{"compound": "BaWN3", "space_group": "No. 1", "system": "point defect C_N (site 6 of 6), 16.7% C", "method": "HISS", "calculated largest eigenvalue gap in the neighborhood of the Fermi level [eV]": 0.984, "calculated electronic gap between occupied and empty levels [eV]": 0.984, "net magnetic moment of the simulation cell (spin only) [μB]": 1, "largest single-site spin moment (m_max) [μB]": 0.143}
{"compound": "RbLaTl2Br6", "space_group": "R3", "system": "Cs substituting for Rb, 1 in 4", "method": "DD-RSH-CAM", "calculated largest eigenvalue gap in the neighborhood of the Fermi level [eV]": 6.063, "calculated electronic gap between occupied and empty levels [eV]": 6.063}
{"compound": "K2CaMgAs2", "space_group": "P-4m2", "method": "HSE06", "calculated largest eigenvalue gap in the neighborhood of the Fermi level [eV]": 1.881, "calculated electronic gap between occupied and empty levels [eV]": 1.881}
{"compound": "Cs2AgF5", "space_group": "No. 123", "system": "point defect Ba_Cs, 25% Ba", "method": "HSE06", "remark": "doubtful: the moment doesn't fit the electron count, so bands are partly filled on this k-mesh", "calculated largest eigenvalue gap in the neighborhood of the Fermi level [eV]": 3.448, "calculated electronic gap between occupied and empty levels [eV]": 0.000, "net magnetic moment of the simulation cell (spin only) [μB]": 2, "largest single-site spin moment (m_max) [μB]": 0.538}